Simulation summary

Task: estimate the r2SCAN+rVV10 result for the band of the rock of CH3 bonded to C (mixed with the C-C stretch of CH3 bonded to C; the 3rd highest in wavenumber of 5 such; 4 modes per cell) at the reacting site after the step O-SiMe3* + [AlMe2(OiPr)]2 → O-Al2Me3(OiPr)2* + SiMe4 (earlier: SiMe3(NMe2) binds at O-H and loses NMe2 as HNMe2) on α-cristobalite SiO₂(101) surface with 4.9 single silanol groups per nm² (1.6 nm² supercell) (remark: such values missed their lab check in r2SCAN+rVV10; the product may have lower forms).
Answer: lower end of the band's harmonic frequency range 929 cm-1 and ω_harm (highest mode of the band) 943 cm-1